formula; space group; functional; magnetic anisotropy energy density K calculated self-consistently with r²SCAN [MJ/m³]; magnetocrystalline anisotropy energy (MAE) per magnetic atom from self-consistent r²SCAN calculations [meV]
LiNbO3-type lithium osmate; R3c; r²SCAN with spin-orbit coupling, self-consistent; 6.98; 2.131
tetragonal BaMnPb; P4/nmm; r²SCAN with spin-orbit coupling, self-consistent; 1.95; 1.178
rhombohedral FeRhO3; R-3; r²SCAN with spin-orbit coupling, self-consistent; 0.35; 0.114
FeNi2Pt; P4/mmm; r²SCAN with spin-orbit coupling, self-consistent; 1.56; 0.159
hexagonal RbOsO3; P6_3/mmc; r²SCAN with spin-orbit coupling, self-consistent; -12.17; -5.276
antiperovskite MgCo3C; Pm-3m; r²SCAN with spin-orbit coupling, self-consistent; -1.39; -0.233
tetragonal KBiFe2O5; P4/mmm; r²SCAN with spin-orbit coupling, self-consistent; -1.58; -0.579